DFT results

* free sheet of graphene, one impact of a neutral 50 eV Ar atom, incident at 55° from the normal, on a line that passes 1.92 Å from C at the top and 1.27 Å from C at the top, slab at 0 K, at the moment of the greatest force on the projectile: r2SCAN (remark: not checked against measurements; one trajectory, not a mean) potential energy referenced to the undisturbed surface and a distant projectile 10.90 eV
* Ti2CN (space group #141), one O atom captured by the Ti monovacancy: r2SCAN+rVV10 on rescaled r2SCAN geometries (remark: not checked against measurements; the lowest interstitial has a host atom off its site, which may take a high barrier to reach; in the undisturbed crystal it would dissolve less, bind to vacancies much more strongly and perhaps move faster) log₁₀ c_v for 50% O trapping at 100 °C (c_v in vacancies per host atom) -56.9, log₁₀ c_v for 50% O trapping at 400 °C (c_v in vacancies per host atom) -31.5, log₁₀ c_v for 50% O trapping at 800 °C (c_v in vacancies per host atom) -19.8
* silanol-terminated SiO2(101) in the α-cristobalite structure, α_OH = 4.9 OH/nm² (single silanols only), reaction O-VCl3* + H2O + H2O → O-VCl2(OH)* + HCl + H2O (co-reactant's ligand exchange; following O-H* + VCl4 → O-VCl3* + HCl; the grafted V is bonded to one O and one OH of the surface), slab model with a 1.63 nm² lateral cell: r2SCAN+rVV10 Bader partial charge of the reacting vanadium atom at the transition state 2.04 e, Bader partial charge of the reacting chlorine atom at the transition state -0.49 e
* TS of the protolysis Si(OCH3)4(g) + N2H4(g) → Si(NHNH2)(OCH3)3(g) + CH3OH(g), on the S = 0 spin surface: ωB97X-D3(BJ) magnitude of the imaginary wavenumber 1111 cm^-1, sum of Hirshfeld atomic charges Σq over the fragment from reactant 1 -0.15 e